Computed values

compound  space group  theory  result
tetragonal Al₃Ca₂CuPt₄  #115  r²SCAN  imaginary part of the dielectric constant due to interband transitions at 0.5 eV 106; imaginary part of the dielectric constant due to interband transitions at 0.75 eV 64; imaginary part of the dielectric constant due to interband transitions at 1 eV 44; imaginary part of the dielectric constant due to interband transitions at 1.25 eV 33; imaginary part of the dielectric constant due to interband transitions at 1.5 eV 22; imaginary part of the dielectric constant due to interband transitions at 2 eV 16
Ca4Pd2Ga3  C2/m  r²SCAN  imaginary part of the dielectric constant due to interband transitions at 3 eV 5.2; imaginary part of the dielectric constant due to interband transitions at 5 eV 4.7
orthorhombic Bi₅Ca  #65  r2SCAN+rVV10  imaginary part of the dielectric constant due to interband transitions at 3 eV 11; imaginary part of the dielectric constant due to interband transitions at 5 eV 4.0
monoclinic Rb₃S₆Y₂Zr  #12  r2SCAN+rVV10  imaginary part of the dielectric constant due to interband transitions at 0.5 eV 0.84; imaginary part of the dielectric constant due to interband transitions at 0.75 eV 0.09; imaginary part of the dielectric constant due to interband transitions at 1 eV 0.00; imaginary part of the dielectric constant due to interband transitions at 1.25 eV 0.03; imaginary part of the dielectric constant due to interband transitions at 1.5 eV 0.32; imaginary part of the dielectric constant due to interband transitions at 2 eV 0.37
hexagonal ScZn₆Zr₂  #191  r²SCAN  imaginary part of the dielectric constant due to interband transitions at 0.5 eV 61; imaginary part of the dielectric constant due to interband transitions at 0.75 eV 25; imaginary part of the dielectric constant due to interband transitions at 1 eV 24; imaginary part of the dielectric constant due to interband transitions at 1.25 eV 22; imaginary part of the dielectric constant due to interband transitions at 1.5 eV 21; imaginary part of the dielectric constant due to interband transitions at 2 eV 13
Rh3In2Ga  Cmmm  r²SCAN  imaginary part of the dielectric constant due to interband transitions at 3 eV 11; imaginary part of the dielectric constant due to interband transitions at 5 eV 6.5
cubic Al₂Ni₆Y₃  #229  r²SCAN  imaginary part of the dielectric constant due to interband transitions at 0.5 eV 94; imaginary part of the dielectric constant due to interband transitions at 0.75 eV 60; imaginary part of the dielectric constant due to interband transitions at 1 eV 33; imaginary part of the dielectric constant due to interband transitions at 1.25 eV 24; imaginary part of the dielectric constant due to interband transitions at 1.5 eV 26; imaginary part of the dielectric constant due to interband transitions at 2 eV 25
tetragonal CuNi₂Pd  #123  r²SCAN  imaginary part of the dielectric constant due to interband transitions at 0.5 eV 68; imaginary part of the dielectric constant due to interband transitions at 0.75 eV 50; imaginary part of the dielectric constant due to interband transitions at 1 eV 33; imaginary part of the dielectric constant due to interband transitions at 1.25 eV 27; imaginary part of the dielectric constant due to interband transitions at 1.5 eV 23; imaginary part of the dielectric constant due to interband transitions at 2 eV 17
orthorhombic ordered Mg₀.₅Zn₀.₅Ga₇  #65  r²SCAN  imaginary part of the dielectric constant due to interband transitions at 3 eV 4.9; imaginary part of the dielectric constant due to interband transitions at 5 eV 1.0
tetragonal LaOPRh  #129  r²SCAN  imaginary part of the dielectric constant due to interband transitions at 3 eV 9.1; imaginary part of the dielectric constant due to interband transitions at 5 eV 4.8
cubic Al₄CaY  #216  r²SCAN  imaginary part of the dielectric constant due to interband transitions at 0.5 eV 94; imaginary part of the dielectric constant due to interband transitions at 0.75 eV 50; imaginary part of the dielectric constant due to interband transitions at 1 eV 27; imaginary part of the dielectric constant due to interband transitions at 1.25 eV 20; imaginary part of the dielectric constant due to interband transitions at 1.5 eV 17; imaginary part of the dielectric constant due to interband transitions at 2 eV 26
tetragonal Au₃Ca₂  #127  r²SCAN  imaginary part of the dielectric constant due to interband transitions at 3 eV 5.0; imaginary part of the dielectric constant due to interband transitions at 5 eV 5.2
tetragonal CuMgZn  #115  r²SCAN  imaginary part of the dielectric constant due to interband transitions at 0.5 eV 104; imaginary part of the dielectric constant due to interband transitions at 0.75 eV 82; imaginary part of the dielectric constant due to interband transitions at 1 eV 67; imaginary part of the dielectric constant due to interband transitions at 1.25 eV 50; imaginary part of the dielectric constant due to interband transitions at 1.5 eV 29; imaginary part of the dielectric constant due to interband transitions at 2 eV 16
La2Rh2GeSi  P4mm  r²SCAN  imaginary part of the dielectric constant due to interband transitions at 3 eV 14; imaginary part of the dielectric constant due to interband transitions at 5 eV 8.1
Ba3Pt3Zn2  Cmcm  r²SCAN  imaginary part of the dielectric constant due to interband transitions at 3 eV 11; imaginary part of the dielectric constant due to interband transitions at 5 eV 4.4
orthorhombic FeIrRuTa  #47  r²SCAN  imaginary part of the dielectric constant due to interband transitions at 3 eV 29; imaginary part of the dielectric constant due to interband transitions at 5 eV 12
LaCu4Ag8  I4/mmm  r²SCAN  imaginary part of the dielectric constant due to interband transitions at 0.5 eV 132; imaginary part of the dielectric constant due to interband transitions at 0.75 eV 93; imaginary part of the dielectric constant due to interband transitions at 1 eV 55; imaginary part of the dielectric constant due to interband transitions at 1.25 eV 30; imaginary part of the dielectric constant due to interband transitions at 1.5 eV 18; imaginary part of the dielectric constant due to interband transitions at 2 eV 8.4
hexagonal Ni  #194  r²SCAN  imaginary part of the dielectric constant due to interband transitions at 0.5 eV 70; imaginary part of the dielectric constant due to interband transitions at 0.75 eV 49; imaginary part of the dielectric constant due to interband transitions at 1 eV 42; imaginary part of the dielectric constant due to interband transitions at 1.25 eV 39; imaginary part of the dielectric constant due to interband transitions at 1.5 eV 29; imaginary part of the dielectric constant due to interband transitions at 2 eV 24
cubic CuGaMnPt  #216  r²SCAN  imaginary part of the dielectric constant due to interband transitions at 0.5 eV 30; imaginary part of the dielectric constant due to interband transitions at 0.75 eV 14; imaginary part of the dielectric constant due to interband transitions at 1 eV 8.1; imaginary part of the dielectric constant due to interband transitions at 1.25 eV 8.2; imaginary part of the dielectric constant due to interband transitions at 1.5 eV 9.2; imaginary part of the dielectric constant due to interband transitions at 2 eV 10
orthorhombic ordered NiIn₀.₅Ga₂.₅  #71  r²SCAN  imaginary part of the dielectric constant due to interband transitions at 3 eV 21; imaginary part of the dielectric constant due to interband transitions at 5 eV 7.1
tetragonal GaNY₂Zr  #123  r²SCAN  imaginary part of the dielectric constant due to interband transitions at 3 eV 12; imaginary part of the dielectric constant due to interband transitions at 5 eV 7.5
Y2ScB6  Pbam  r²SCAN  imaginary part of the dielectric constant due to interband transitions at 3 eV 11; imaginary part of the dielectric constant due to interband transitions at 5 eV 7.8
orthorhombic Cu₂GaNiY  #44  r²SCAN  imaginary part of the dielectric constant due to interband transitions at 3 eV 7.9; imaginary part of the dielectric constant due to interband transitions at 5 eV 5.3
monoclinic AuCa₃Ga₃  #12  r²SCAN  imaginary part of the dielectric constant due to interband transitions at 0.5 eV 59; imaginary part of the dielectric constant due to interband transitions at 0.75 eV 37; imaginary part of the dielectric constant due to interband transitions at 1 eV 25; imaginary part of the dielectric constant due to interband transitions at 1.25 eV 20; imaginary part of the dielectric constant due to interband transitions at 1.5 eV 20; imaginary part of the dielectric constant due to interband transitions at 2 eV 15
Sr2Al7Si  P-4m2  r²SCAN  imaginary part of the dielectric constant due to interband transitions at 3 eV 21; imaginary part of the dielectric constant due to interband transitions at 5 eV 3.8
Mo2Ru3Ga  P4/mmm  r²SCAN  imaginary part of the dielectric constant due to interband transitions at 0.5 eV 42; imaginary part of the dielectric constant due to interband transitions at 0.75 eV 31; imaginary part of the dielectric constant due to interband transitions at 1 eV 35; imaginary part of the dielectric constant due to interband transitions at 1.25 eV 34; imaginary part of the dielectric constant due to interband transitions at 1.5 eV 35; imaginary part of the dielectric constant due to interband transitions at 2 eV 39
hcp Sc  P63/mmc  r²SCAN  imaginary part of the dielectric constant due to interband transitions at 0.5 eV 21; imaginary part of the dielectric constant due to interband transitions at 0.75 eV 27; imaginary part of the dielectric constant due to interband transitions at 1 eV 26; imaginary part of the dielectric constant due to interband transitions at 1.25 eV 23; imaginary part of the dielectric constant due to interband transitions at 1.5 eV 20; imaginary part of the dielectric constant due to interband transitions at 2 eV 20
tetragonal MgPt₅Sb  #123  r²SCAN  imaginary part of the dielectric constant due to interband transitions at 0.5 eV 28; imaginary part of the dielectric constant due to interband transitions at 0.75 eV 26; imaginary part of the dielectric constant due to interband transitions at 1 eV 45; imaginary part of the dielectric constant due to interband transitions at 1.25 eV 53; imaginary part of the dielectric constant due to interband transitions at 1.5 eV 45; imaginary part of the dielectric constant due to interband transitions at 2 eV 34
rhombohedral BiLa₂Se  #166  r2SCAN+rVV10  imaginary part of the dielectric constant due to interband transitions at 0.5 eV 20; imaginary part of the dielectric constant due to interband transitions at 0.75 eV 7.5; imaginary part of the dielectric constant due to interband transitions at 1 eV 3.3; imaginary part of the dielectric constant due to interband transitions at 1.25 eV 2.1; imaginary part of the dielectric constant due to interband transitions at 1.5 eV 3.8; imaginary part of the dielectric constant due to interband transitions at 2 eV 5.5
orthorhombic CsH₂Te  #63  r2SCAN+rVV10  imaginary part of the dielectric constant due to interband transitions at 0.5 eV 0.00; imaginary part of the dielectric constant due to interband transitions at 0.75 eV 0.00; imaginary part of the dielectric constant due to interband transitions at 1 eV 0.00; imaginary part of the dielectric constant due to interband transitions at 1.25 eV 0.00; imaginary part of the dielectric constant due to interband transitions at 1.5 eV 0.00; imaginary part of the dielectric constant due to interband transitions at 2 eV 0.25
orthorhombic AgSSc₂  #63  r²SCAN  imaginary part of the dielectric constant due to interband transitions at 3 eV 7.3; imaginary part of the dielectric constant due to interband transitions at 5 eV 5.2
monoclinic Ca₂Ge₂Ni  #12  r²SCAN  imaginary part of the dielectric constant due to interband transitions at 3 eV 9.3; imaginary part of the dielectric constant due to interband transitions at 5 eV 6.4